DFT results

r2SCAN run on ferroelectric LiNbO3 in R3c, Ag on Nb's site finished: Bader charge of the Ag atom (defect charge -4) = 0.78 e